At the DFT-HSE06 level, substitutional Ti on the Si site (Ti_Si) in gamma-nickel orthosilicate (substituted fraction x = 1/4) shows a computed widest gap in the density of states around EF of 4.396 eV, a computed E_gap (HOMO-LUMO) of 4.396 eV, a total magnetization of the cell of 16 μ_B and a maximum local spin moment of 1.737 μ_B.
At the DSH level, substitutional Sn on the Pb site (Sn_Pb) (site 2 of 2) in CdPb4Te5 (C2/m, monoclinic) (substituted fraction x = 1/12) shows a computed widest gap in the density of states around EF of 0.621 eV and a computed E_gap (HOMO-LUMO) of 0.621 eV.